DFT-PBEsol run on In6As3SbP2 [P31m, trigonal], (10-10) face, 12.9 Å film finished: specific surface energy = 0.53 J m⁻²
EAM (force field) run on L10 NiFe [P4/mmm], (110) surface, 7.0 Å film finished: specific surface energy = 1.90 J m⁻²
MEAM (force field) run on PtNi6 [C2/m], (100) surface, 14.9 Å film finished: specific surface energy = 1.75 J m⁻²
PET-OMat-S (machine-learned potential) run on HfMoN2 (hafnium molybdenum nitride) [P-6m2, hexagonal], (11-20) face, 4.5 Å film finished: specific surface energy = 1.19 J m⁻²
MACE-MPA-0 (machine-learned potential) run on PtPd2 intermetallic [I4/mmm, tetragonal], (0 0 1) face, 5.9 Å film finished: specific surface energy = 1.61 J m⁻²
DFT-PBEsol run on Li2AgGe (lithium silver germanide) [Fm-3m, cubic], (1 1 0) face, 6.6 Å film finished: specific surface energy = 0.79 J m⁻²
DFT (LDA) run on MnVO4 [Cmmm], (100) surface, 9.4 Å film (remark: doubtful: it includes the strain energy of another functional's geometry) finished: specific surface energy = 1.27 J m⁻²
PET-OMat-S (machine-learned potential) run on beta-Sn, (0 0 1) face, 6.3 Å film finished: specific surface energy = 0.26 J m⁻² [experiment: Sn (I41/amd): mean surface energy = 0.685 J/m² (in Sn vapour, wire stretching)]
LAK run on TiSiO4 [Imm2, orthorhombic], (1 1 0) face, 4.9 Å film (remark: doubtful: it includes the strain energy of another functional's geometry) finished: specific surface energy = 1.42 J m⁻²
DFT-PBEsol run on Zr5CN4 [C2/m], (100) surface, 4.7 Å film finished: specific surface energy = 2.98 J m⁻²
PET-OMat-S (machine-learned potential) run on SnGe3Se2Te2 [Cm, monoclinic], (0 1 0) face, 4.1 Å film finished: specific surface energy = 0.16 J m⁻²
DFT-PBEsol run on CaZnF4 [I41/a], (001) surface, 5.5 Å film finished: specific surface energy = 0.47 J m⁻²
DFT-PBE run on rutile MgF2 [P4_2/mnm, tetragonal], (1 0 0) face, 4.7 Å film finished: specific surface energy = 0.66 J m⁻²
WC run on KCaCO3F [P-6m2, hexagonal], (11-20) face, 10.3 Å film (remark: doubtful: it includes the strain energy of another functional's geometry) finished: specific surface energy = 0.52 J m⁻²
optB86b-vdW run on Fe3Ni [Cmmm], (010) surface, 3.9 Å film (remark: doubtful: it includes the strain energy of another functional's geometry) finished: specific surface energy = 2.62 J m⁻²
revPBE+D3(BJ) run on AlGa5P6 (aluminum gallium phosphide) [Cm, monoclinic], (0 1 0) face, 17.5 Å film (remark: doubtful: it includes the strain energy of another functional's geometry) finished: specific surface energy = 1.12 J m⁻²